DFT results

PbSiP<sub>2</sub> (P3m1, no. 156), ε<sub>biax</sub> = -1% in the (0001) plane
functional: r²SCAN+rVV10
calculated band gap: 0.2 eV